Computed values

formula	space group	theory	result
Au4In3Sn3	P3m1	PET-OMat-S (machine-learned potential)	bulk elastic modulus 61 GPa
Co2Pt	Cmcm	LDA	total magnetic moment per atom 1.26 μB/atom